Simulation summary

Crystal & Space group & System & Method & Remark & Result \\
\hline
the Σ5 (740)/(810)[001] asymmetric tilt grain boundary in diamond-cubic Si & - & - & DFT-r2SCAN & from thin grains and few k-points, so it can be tenths of an eV off & highest occupied level relative to the bulk valence band maximum -0.12 eV; lowest unoccupied level relative to the bulk CBM 0.15 eV \\
gas-phase DEA reaction CFCl$_2$I + e⁻ → CCl$_2$I⁻ + F & - & - & PBE0-D3(BJ)//ωB97X-D3(BJ) & not checked against measurements & 0 K thermochemical threshold energy 2.23 eV \\
amorphous SiO2 with 4.1 OH per nm² & - & reaction O-[C3H9Si]* + AlEt3 → O-AlEt2* + [C3H9Si]Et (AlEt3 = triethylaluminium) at a full inhibitor layer of (dimethylamino)trimethylsilane (bound by SiMe3(NMe2) + H* → SiC3H9* + C2H7N; 2.8 per nm²), 1.45 nm² cell, gas at 10 Pa & transition-state theory on optB88-vdW//r²SCAN+rVV10 & not checked against measurements; one patch of a glass that a learned potential made; the slab has a lower form; with estimated vibrations & log10(r$_{net}$ / s⁻¹) per site at 150 °C, competing reactions neglected -16.9; log10(r$_{net}$ / s⁻¹) per site at 250 °C, competing reactions neglected -14.4; log10(r$_{net}$ / s⁻¹) per site at 350 °C, competing reactions neglected -12.6 \\
hydroxylated monoclinic ZrO2(-111), with 4.5 bridging OH per nm², carrying the product of O-H* + MoO2Cl2 → O-MoO2Cl* + HCl & - & reaction MoO2Cl* + H2 → MoHOCl(OH)*, lateral cell area: 1.33 nm² & rev-vdW-DF2//r²SCAN+rVV10 & not checked against measurements; the precursor's own reaction is doubtful & activation energy from the adsorbed state 1.71 eV; ΔE‡ relative to the separated reactants 1.55 eV; energy change of reaction from isolated reactants to adsorbed products 0.52 eV \\
triclinic IrTe$_2$ & - & r²SCAN geometry, a < b < c setting & r²SCAN with spin–orbit coupling + Boltzmann transport with a constant mean free path & not checked against measurements; without dispersion, so weakly bound layers or chains may lie too far apart & transverse ordinary magnetoresistance Δρ/ρ$_0$ (three-axis mean, B × mean free path = 100 T·nm) 2.1 %; transverse ordinary magnetoresistance Δρ/ρ$_0$ (three-axis mean, B × mean free path = 1000 T·nm) 69 %; three-axis-averaged longitudinal orbital magnetoresistance at Bλ = 100 T·nm 1.1 %; three-axis-averaged longitudinal orbital magnetoresistance at Bλ = 1000 T·nm 24 % \\
Cu & Fm$\bar{3}$m, no. 225 & [001] step on the (110) surface, vicinal model: unreconstructed (320), single-height steps, terrace width = 6.3 Å & DFT-PBEsol & the same calculation in r2SCAN+rVV10 missed its lab check & step formation energy E$_{step}$ per unit cell along the step 162 meV; formation energy per unit length of step edge 45.4 meV/Å \\
SiH3CH3 adsorbed on Si-terminated Mo3Si(110) & - & - & rev-vdW-DF2 & - & d$_{min}$(Si–Mo), adsorbate Si to surface Mo 2.67 angstrom; minimum Si(ads)-Si(surf) bond distance 2.77 angstrom; d$_{min}$(H–Mo), adsorbate H to surface Mo 1.82 angstrom; C–H bond distance in the adsorbate 1.10 angstrom; C–Si bond distance in the adsorbate 1.89 angstrom; r$_{max}$(Si–H), adsorbate-internal bonds 1.71 angstrom \\
In-Ga-Zn oxide (amorphous, 4:2:3 metal atomic ratio) & - & O atom (bonded to 1 In and 2 Ga at 1.85 to 2.08 Å), defect-free, melt-quenched sample 4 & HSE06 on r²SCAN geometries & such values missed their lab check; a learned potential made the glass & C_Q (e²qQ/h) of ¹⁷O 6.70 MHz \\
H$_2$* → 2 H* on H-precovered Rh(211) (15.0 H/nm²) & - & simulation cell of 1.07 nm² in the surface plane & harmonic transition-state theory on optB88-vdW//rev-vdW-DF2 & the same calculation in rev-vdW-DF2 missed its lab check on clean surfaces' barriers; a pose with a barely broken bond is lower; an adsorbed state may be short-lived; only a state on top of the layer, and a chemisorbed one may have been missed; it may split as it lands; getting through the layer probably has a higher barrier & base-10 logarithm of the forward reaction rate constant in s⁻¹ at 200 °C 8.7; base-10 logarithm of the forward reaction rate constant in s⁻¹ at 300 °C 8.9; base-10 logarithm of the forward reaction rate constant in s⁻¹ at 400 °C 9.0 \\
one selenium atom on free-standing single-layer hexagonal BN containing a single boron vacancy & - & - & rev-vdW-DF2 on r²SCAN+rVV10 geometries & r2SCAN+rVV10 missed the one such barrier measured; partly strain, at r2SCAN+rVV10's lattice constant & E(TS) − E(sheet) − E(free atom) for passage through the sheet -2.61 eV; energy relative to an adatom on the pristine sheet (at the transition state for passing through) -1.94 eV \\
Ti_Al in an amorphous-Al$_2$O$_3$ stack between Mo(110) electrodes carrying 6.2×10¹⁴ additional O per cm² & - & 2.3 Å from the outermost electrode plane at interface 1, site bonded to 5 O, 8.9×10¹³ cm⁻² & DFT-PBEsol & one site in one model; includes another atom's leaving its site & number of electrons the electrode gains from the defect, from Bader analysis 0.25; Bader partial charge of Ti 1.84 e \\
regular Al-O bond near the a-Al$_2$O$_3$/a-InGaZn$_4$O$_7$ interface & - & 2.9 Å into the amorphous Al2O3 from interface 1, total charge 0, reaction: Al-O + H2 → Al-H + H-O & HISS & one path at one site in one model; the reactants have a lower arrangement; not checked against measurements & ΔE$_{IS}$ vs. neutral site + H$_2$(g) 1.27 eV \\
silicon-doped HfO$_2$, monoclinic P21/c polymorph, 6.25% cation-site doping & - & fully relaxed Hf$_{30}$Si$_2$O$_{64}$ supercell, one special quasi-random structure & HSE06 on r²SCAN+rVV10 geometries & not checked against measurements & ΔE vs. Pca2_1 -67.7 meV per formula unit \\
In-Ga-Zn oxide (amorphous, 10:1:1 metal atomic ratio) & - & O atom (of a hydroxyl; neighbours In at 2.24 Å (which has 6 O), In at 2.28 Å (6 O), In at 2.36 Å (6 O); H at 0.974 Å; 0.97 Å from the defect) at interstitial H (charge +1; as a hydroxyl; nearest metals In at 2.5 Å, In at 2.6 Å, In at 2.7 Å, In at 2.9 Å and In at 3.1 Å), spectral broadening 1 eV, measured ZnO peak used as the energy calibration standard & LAK with a full core hole on r²SCAN geometries & not checked against measurements; a learned potential made the glass; includes a lasting rearrangement of the glass & peak photoabsorption cross section in the single-peaked O K-edge spectrum 1.62 Mb \\
clean (110) surface of molybdenum & - & Si atom (in SiH; bonded to H, and to 4 Mo of the surface) of the adsorbed product of the step SiH2* → SiH* + H* (earlier: SiH4 dissociates at its bond to H, then the fragment gives H to the face), at a coverage of 0.89/nm² & r²SCAN on r²SCAN+rVV10 geometries & the product may have lower forms & Bader charge on Si in the ground state 0.34 e; Si Bader charge (core-hole state, incl. hole charge) -0.38 e; increase in the adsorbate's Bader electron population with the core hole (an overestimate of the charge transfer) 1.38 \\
bixbyite In$_2$O$_3$ & Ia$\bar{3}$, no. 206 & Ga–O defect pair (Ga$_\text{In}$–O$_\text{i}$), charge +2, C1 symmetry, local vibrational mode: the highest of 2 & PBEsol at r²SCAN's lattice & its lab check passed, but had no case like this & ν$_{harm}$ 883 cm⁻¹ \\